* AlBN2 in P-6m2: LDA electron effective mass 0.72 m0
* CdZn2SeTe2 in Cm, +2.4% biaxial strain in the (010) plane: r2SCAN electron effective mass 0.10 m0
* Ge₂ZnO₃ in C2/m: PBEsol (remark: doubtful) electron effective mass 1.07 m0
* CdZnS₂ in P3m1, under biaxial strain of +1% in the (0001) plane, other dimensions fixed: LDA electron effective mass 0.13 m0
* BiSbO4 in Cmmm, +1.6% biaxial strain in the (001) plane, other dimensions held: r²SCAN+SOC (remark: doubtful) electron effective mass 0.36 m0
* TiSn₄S₈Se₂ in P3m1: rev-vdW-DF2 (remark: doubtful: the gap is so narrow that the bands may be inverted) electron effective mass 0.45 m0
* CdB2HfO6 in R-3: PBEsol electron effective mass 0.57 m0
* PbSiN₂ in R3m: rSCAN electron effective mass 0.38 m0
* YScIn₂N₄ in Cm, [001]–[010] shear strain: +4.5%: PBE electron effective mass 0.15 m0
* NaAsF₄ in Cmcm: PBEsol (remark: doubtful) electron effective mass 2.08 m0
* MgPb₄S₃Se₂ in Cm, [001]–[010] shear strain: +3%: PBEsol electron effective mass 0.21 m0
* CaPdF₄ in I4/mcm: PBEsol electron effective mass 1.63 m0
* Pb₂SSe, free-standing 2D crystal, biaxially strained in plane by +2%: PBEsol electron effective mass 0.16 m0
* SnSi₄C₅ in R3m: LDA electron effective mass 0.36 m0
* Mg₂Cd₄S₅Se in P3m1: PBE electron effective mass 0.16 m0
* CdZnP2S6 in C2, -2% biaxial strain in the (001) plane: PBE+D3(BJ) electron effective mass 0.30 m0
* BaSrCa₂Ti₄O₁₂ in I4/mmm, +2% biaxial strain parallel to (001): PBE electron effective mass 0.61 m0
* In₂GaAl₂P₅ in Cm: mBJ (remark: doubtful) electron effective mass 0.20 m0
* Al₂PAs in P3m1, [0001]–[11̄00] shear strain: +3.6%: PBEsol (remark: doubtful) electron effective mass 0.36 m0
* 21R-carborundum, +0.75% [0001] uniaxial strain: GFN1-xTB (tight binding) electron effective mass 0.58 m0 [measured: unstrained SiC (phase not stated): electron mass = 0.6 m_e]
* SnSi11 in C2: GFN1-xTB (tight binding) (remark: doubtful: the gap is so narrow that the bands may be inverted) electron effective mass 0.34 m0
* PbBiFeTiO₆ in Imm2, +1% biaxial strain parallel to (001): PBEsol electron effective mass 1.44 m0
* Ca₂BiNbO₆ in I4/m: r2SCAN electron effective mass 0.64 m0
* MnN₂O₆ in Pa3̄, -2% [111] uniaxial strain: PBEsol (remark: doubtful) electron effective mass 2.05 m0